First-principles data

According to HSE06 on r²SCAN geometries, an O atom (bonded to 1 Ga and 3 Zn at 1.85 to 2.26 Å) in a-GaZnO (Ga:Zn = 1:2) (defect-free, quenched sample 2) (remark: such values missed their lab check; a learned potential made the glass) has a ¹⁷O quadrupole coupling C_Q (eQV_zz/h) of 2.30 MHz.

According to HSE06 on r²SCAN geometries, an O atom (bonded to 2 In and 1 Zn; 2.79 Å from the defect) at an O vacancy (charge +2; the missing O was bonded to 3 In; nearest metals In at 2.1 Å, In at 2.2 Å, In at 2.3 Å, In at 3.2 Å and In at 3.3 Å) in amorphous InGaZnO_x (In/Ga/Zn molar ratio 3/1/1) (remark: such values missed their lab check; a learned potential made the glass) has a ¹⁷O quadrupole coupling C_Q (eQV_zz/h) of -5.55 MHz.